Simulation summary

Calculations on Cu2AgI4 [P-42m, #111] ((001)-plane biaxial strain: +2.4%) with r2SCAN meta-GGA yield a frequency of the lowest Γ-point optical mode (negative values denote imaginary frequencies) of 42.48 cm^-1.
With HSE06 hybrid DFT, we obtain for ordered Mg0.4Cd0.6Se0.6Te0.4 [R3m, #160] (-3.6% [0001] uniaxial strain) a lattice constant a of 4.470 Å, a lattice constant c of 52.08 Å, a volumetric mass density of 4.853 g/cm³, a mean nearest-neighbour (NN) spacing of 2.642 Å, a shortest Te–neighbor distance in the first coordination shell of 2.741 Å and a largest Te–ligand distance in the first coordination shell of 2.803 Å.
Calculations on InGa2BP4 [R3m] (+1% biaxial strain in the (0001) plane) with DFT-LDA yield an average volume per atom of 19.1 Å^3/atom.
With r2SCAN meta-GGA, we obtain for SrAuO2 [C2/m] an elastic Debye temperature θD of 272.6 K.
Calculations on HgZn4Te5 [R3m] (+3% uniaxial strain along [1-100]) with HSE06 hybrid DFT yield an average volume per atom of 30.6 Å^3/atom.
With DFT (PBEsol), we obtain for GaPdLaSi [R3m, #160] an elastic Debye temperature θD of 305.3 K.
Calculations on SnZr2Al [I4/mmm, #139] with MACE-MPA-0 (machine-learned potential) yield an average volume per atom of 20.9 Å^3/atom.
With r2SCAN meta-GGA, we obtain for Lu2S2Te [Immm] an average volume per atom of 28.2 Å^3/atom.
Calculations on AlGa3P3N [Amm2, #38] with DFT (PBEsol) yield a G_Hill of 56.38 GPa, a VRH-averaged elastic modulus E of 142.0 GPa, a νH of 0.260, a Vickers hardness (empirical model) of 8.513 GPa, a speed of sound (longitudinal, polycrystalline) of 6.538 km/s and an isotropic aggregate VS of 3.726 km/s.
With DFT (PBEsol), we obtain for Na2CdSnS4 [I-4] (+1.12% shear strain between [110] and [001]) a ΔE vs. the undeformed cell of 0.157 meV per atom and a shearing stress of 0.170 GPa.
With SevenNet-l3i5 (machine-learned potential), we obtain for NiK2Br5 [I4mm, #107] (remark: without LO-TO splitting) a top zone-centre optical mode of 225 cm^-1.
Calculations on Ca2V2O7 [C2/m] with DFT (PBEsol) yield an elastic Debye temperature θD of 431.4 K.